Calculated properties

Crystal & Space group & Method & Remark & Result \\
\hline
Ni8O9 & C2/m, No. 12 & r2SCAN+U & the magnetic order is undecided & largest atomic moment 1.69 μB; magnetisation 0.15 T; size of the spin polarisation at Fermi level 25 %; lead of parallel spins over the best other order -35.2 meV per magnetic atom \\
HgBrCl & Pnma, No. 62 & r2SCAN+D4 & - & formation energy -0.7 eV per atom \\